First-principles data

[LDA] cubic CsNa2Sb (Fm-3m, #225): effective mass of electrons = 0.24 m₀
[r²SCAN] rhombohedral In4AlSb2As3 (R3m, #160): heat of formation = -0.3 eV/atom
[MACE-MPA-0 (machine-learned potential)] FeCo3Pd (P21/m): average volume per atom = 12 Å^3/atom
[r²SCAN] monoclinic Ag3Cd2SbO6 (C2/m, #12): θD from the mean sound velocity = 262.0 K
[PET-OMat-S (machine-learned potential)] tetragonal Ca3Ag2Sn (P4/mmm, #123): wavenumber of the lowest-lying optical phonon at the Brillouin zone centre (negative if imaginary) = 58.77 cm-1
[GGA-PBEsol] orthorhombic NbCo6Ni5 (Cmmm, #65): heat of formation = 0.1 eV/atom
[WC] Sc3Cu2Cd (P4/mmm): heat of formation = -0.3 eV/atom
[PET-OMAD-S (machine-learned potential)] trigonal Cd3Zn5S4Se4 (P3m1, #156): VRH shear modulus G = 23.29 GPa, Hill-averaged Young's modulus = 62.09 GPa, stiffness matrix element C11 = 92.23 GPa, stiffness matrix element C12 = 47.17 GPa, stiffness matrix element C13 = 40.82 GPa, stiffness matrix element C33 = 117.8 GPa